Simulation summary

Formula  Space group  Case  Method  N(E) within ~0.2 eV of E<sub>F</sub> [states/eV per atom]
NiCu  P-6m2  (11-20) surface, 3.7 Å film  PBEsol  1.596
cubic NiCuAl intermetallic  F-43m  (110) surface, t<sub>film</sub> = 7.9 Å  PBE  0.555